Calculated properties

r2SCAN ΔSCF on r2SCAN+rVV10 geometries run on bare (100) face of MgO, surface Mg atom (bonded to 5 O, and to F of the adsorbate; 0.3 Å above the adsorbate-free surface's top heavy atom) beside reacted XeF2 (split into Xe (with no bond to the surface) and 2 × F (on Mg)), 0.71 nm⁻² coverage (remark: its lab check passed, but had no case like this; its calibration, in a metal, may not carry over; other products may be lower) finished: Mg 2p3/2 core ionization energy (relative to the vacuum level of the surface with no adsorbate, calibrated using one experimental peak) = 53.89 eV